Calculated properties

At the HSE06 level, the (11-20) surface of LaCu2InO4 (space group P-3m1) (5.4 Å film) shows a theoretical E<sub>g</sub> (direct) of 1.784 eV.
According to HSE06, Co substituting for Pd (14-fold site) in MgYPd5P2 (space group P4/mmm) (1 in 20) has a density of states within about 0.4 eV of the Fermi energy of 0.222 states/eV per atom, a spin polarisation in the vicinity of the Fermi level of -0.66 %, a total magnetization of the cell of 1.951 Bohr magnetons and a max. atomic spin moment m<sub>s</sub> of 2.092 Bohr magnetons.
At the PBEsol level, monoclinic SrSn<sub>5</sub>Te<sub>6</sub> (010) (space group C2/m, monoclinic) (t<sub>film</sub> = 20.2 Å) shows an E<sub>vac</sub> − E<sub>VBM</sub> of 4.7 eV.
At the r²SCAN+SOC level, a W substitutional on Al in D0c Pt<sub>3</sub>Al (1-in-8 replacement) shows a density of states within about 0.4 eV of the Fermi energy of 0.465 states/eV per atom.
According to PBEsol, neutral interstitial Ti in orthorhombic Ti<sub>2</sub>Pd<sub>2</sub>InSb (space group Fdd2, orthorhombic) (24-atom simulation cell, with respect to the elemental phases) has a defect formation energy of 0.5 eV.
According to PET-MAD-S 1.6 (machine-learned potential), monoclinic Ca<sub>3</sub>PdCu (space group P2<sub>1</sub>/m, monoclinic) (remark: without LO-TO splitting) has a maximum zone-center phonon frequency (no LO-TO splitting) of 220 cm⁻¹.
At the PBEsol level, the (100) surface of Ca2Pd2Bi (space group C2/c) (19.4 Å film) shows a density of states within about 0.2 eV of the Fermi energy of 0.353 states/eV per atom.
According to r²SCAN+D3(BJ), the (100) surface of Y2CuSe (space group Cmcm) (3.9 Å film) has an electron work function of 2.8 eV.
According to r2SCAN, neutral antisite P on the As sublattice (site 3 of 4) in monoclinic Ga<sub>8</sub>P<sub>3</sub>As<sub>4</sub>Sb (space group Pm, monoclinic) (periodic cell with 32 atoms) has a theoretical largest E<sub>g</sub> near the Fermi energy of 0.733 eV and a theoretical energy gap between occupied and unoccupied states of 0.733 eV.
At the SG4 level, rhombohedral InGa<sub>4</sub>As<sub>3</sub>Sb<sub>2</sub> (11-20) (space group R3m, rhombohedral) (t<sub>film</sub> = 8.4 Å) shows an E<sub>vac</sub> − E<sub>VBM</sub> of 4.7 eV.
According to r2SCAN, cubic KHgTlTe (space group F-43m, cubic) has a theoretical E<sub>g</sub> (direct) of 1.524 eV.
At the HSE06 level, a neutral Sb vacancy (site 2 of 4) in Al3PSb2 (space group Pm) (48-atom cell, from the pure elements) (remark: doubtful: it includes the strain energy of another functional's geometry) shows a defect formation energy of 3.7 eV.
According to PBEsol, cubic TaNi<sub>2</sub>Ga (110) (space group Fm-3m, cubic) (t<sub>film</sub> = 8.4 Å) has a density of states within about 0.2 eV of the Fermi energy of 0.745 states/eV per atom.
According to N12, monoclinic TaNb<sub>2</sub>Mo<sub>4</sub>W<sub>4</sub> (space group C2/m, monoclinic) (remark: doubtful: it includes the strain energy of another functional's geometry) has a formation energy of -0.1 eV/atom.
According to optB88-vdW, a Mn substitutional on Cu (site 2 of 2) in monoclinic CaMg<sub>6</sub>Cu<sub>6</sub> (space group C2/m, monoclinic) (1-in-12 replacement) has a density of states within about 0.4 eV of the Fermi energy of 0.457 states/eV per atom, a spin polarisation in the vicinity of the Fermi level of -9.19 %, a total magnetization of the cell of 3.241 Bohr magnetons and a max. atomic spin moment m<sub>s</sub> of 3.392 Bohr magnetons.
At the SevenNet-0 (machine-learned potential) level, MgHf2O5 (space group Cmcm) shows a formation energy of -3.4 eV/atom.